Simulation summary

* Si(100) (2×1) surface with two H per dimer, one on each dimer atom, reaction Si-H* + FeCp2 → Si-Fe(C5H5)* + CpH (ligand exchange on a hydrogen-ended surface), 1.18 nm² cell: r²SCAN+rVV10 (remark: its electronic state is in doubt) Fe-Si internuclear distance across the new bond in the optimized product structure 2.31 Å